| compound | space group | theory | result |
|---|---|---|---|
| Sr2UNpN6 | C2/m | DFT (r2SCAN) | avg. Bader vol. (Sr) 17.1 Å³; avg. Bader vol. (U) 14.8 Å³; avg. Bader vol. (Np) 13.9 Å³; avg. Bader vol. (N) 14.6 Å³ |
| BaCa3Te4 | P6_3/mmc, no. 194 | r2SCAN+rVV10 | avg. Bader vol. (Ba) 29.6 Å³; avg. Bader vol. (Ca) 15.0 Å³; avg. Bader vol. (Te) 50.3 Å³ |
| USnTe | P4/nmm, no. 129 | r2SCAN+rVV10 | avg. Bader vol. (U) 22.9 Å³; avg. Bader vol. (Sn) 28.0 Å³; avg. Bader vol. (Te) 34.0 Å³ |
| Zr5AgIn3 | P6_3/mcm, no. 193 | DFT (r2SCAN) | avg. Bader vol. (Zr) 18.2 Å³; avg. Bader vol. (Ag) 22.6 Å³; avg. Bader vol. (In) 27.9 Å³ |
| Rh2MnSi | Fm-3m | DFT (r2SCAN) | avg. Bader vol. (Rh) 15.9 Å³; avg. Bader vol. (Mn) 9.4 Å³; avg. Bader vol. (Si) 11.4 Å³ |
| Y12Co6In | Im-3, no. 204 | DFT (r2SCAN) | avg. Bader vol. (Y) 20.2 Å³; avg. Bader vol. (Co) 26.4 Å³; avg. Bader vol. (In) 47.9 Å³ |
| La2Ni4Sb3As | P-4m2, no. 115 | DFT (r2SCAN) | avg. Bader vol. (La) 21.7 Å³; avg. Bader vol. (Ni) 14.8 Å³; avg. Bader vol. (Sb) 24.0 Å³; avg. Bader vol. (As) 20.4 Å³ |
| K2UZr2Se6 | C2/m | r2SCAN+rVV10 | avg. Bader vol. (K) 21.7 Å³; avg. Bader vol. (U) 21.4 Å³; avg. Bader vol. (Zr) 14.3 Å³; avg. Bader vol. (Se) 36.1 Å³ |
| Ni3GaB | P6_3/mmc, no. 194 | DFT (r2SCAN) | avg. Bader vol. (Ni) 11.0 Å³; avg. Bader vol. (Ga) 12.3 Å³; avg. Bader vol. (B) 6.5 Å³ |
| Ba4Bi3MgO12 | Im-3m, no. 229 | DFT (r2SCAN) | avg. Bader vol. (Ba) 23.2 Å³; avg. Bader vol. (Bi) 12.5 Å³; avg. Bader vol. (Mg) 5.0 Å³; avg. Bader vol. (O) 14.3 Å³ |
| CrNi12Sb3 | P4/mmm, no. 123 | DFT (r2SCAN) | avg. Bader vol. (Cr) 10.0 Å³; avg. Bader vol. (Ni) 11.4 Å³; avg. Bader vol. (Sb) 16.1 Å³ |
| NbCo3B2 | P6/mmm, no. 191 | DFT (r2SCAN) | avg. Bader vol. (Nb) 12.9 Å³; avg. Bader vol. (Co) 10.2 Å³; avg. Bader vol. (B) 7.4 Å³ |
| BaAg2SiSe2S2 | C2 | r2SCAN+rVV10 | avg. Bader vol. (Ag) 21.5 Å³; avg. Bader vol. (Ba) 26.4 Å³; avg. Bader vol. (Si) 6.8 Å³; avg. Bader vol. (Se) 30.7 Å³; avg. Bader vol. (S) 28.1 Å³ |
| CsAgCl2 | Cmcm, no. 63 | r2SCAN+rVV10 | avg. Bader vol. (Cs) 36.0 Å³; avg. Bader vol. (Ag) 21.4 Å³; avg. Bader vol. (Cl) 29.2 Å³ |
| La3Pt3Si7 | Amm2, no. 38 | DFT (r2SCAN) | avg. Bader vol. (La) 20.9 Å³; avg. Bader vol. (Pt) 24.3 Å³; avg. Bader vol. (Si) 16.1 Å³ |
| Y6Ru5Pt | Immm | DFT (r2SCAN) | avg. Bader vol. (Y) 14.3 Å³; avg. Bader vol. (Ru) 24.8 Å³; avg. Bader vol. (Pt) 27.2 Å³ |
| C12H10O2S2 | P2_1/c, no. 14 | r2SCAN+rVV10 | avg. Bader vol. (C) 10.1 Å³; avg. Bader vol. (H) 6.7 Å³; avg. Bader vol. (O) 15.8 Å³; avg. Bader vol. (S) 22.8 Å³ |
| V13Al3 | Amm2, no. 38 | DFT (r2SCAN) | avg. Bader vol. (V) 13.5 Å³; avg. Bader vol. (Al) 15.3 Å³ |
| Cs3K2IrO6 | C2/m, no. 12 | DFT (r2SCAN) | avg. Bader vol. (Cs) 31.3 Å³; avg. Bader vol. (K) 19.3 Å³; avg. Bader vol. (Ir) 10.6 Å³; avg. Bader vol. (O) 15.1 Å³ |
| NdAgAs2 | P4/nmm, no. 129 | DFT (r2SCAN) | avg. Bader vol. (Nd) 19.5 Å³; avg. Bader vol. (Ag) 18.0 Å³; avg. Bader vol. (As) 24.7 Å³ |
| RhGaAl2 | Cmcm, no. 63 | DFT (r2SCAN) | avg. Bader vol. (Rh) 25.8 Å³; avg. Bader vol. (Ga) 15.4 Å³; avg. Bader vol. (Al) 9.7 Å³ |
| Ba2In2As3 | C2/m, no. 12 | r2SCAN+rVV10 | avg. Bader vol. (Ba) 28.5 Å³; avg. Bader vol. (In) 24.5 Å³; avg. Bader vol. (As) 35.5 Å³ |
| Ba6As2PCl3 | C2/m, no. 12 | r2SCAN+rVV10 | avg. Bader vol. (Ba) 30.0 Å³; avg. Bader vol. (As) 46.3 Å³; avg. Bader vol. (P) 43.4 Å³; avg. Bader vol. (Cl) 36.7 Å³ |
| BaY5Zn6 | Cmmm, no. 65 | DFT (r2SCAN) | avg. Bader vol. (Ba) 26.5 Å³; avg. Bader vol. (Y) 18.3 Å³; avg. Bader vol. (Zn) 28.5 Å³ |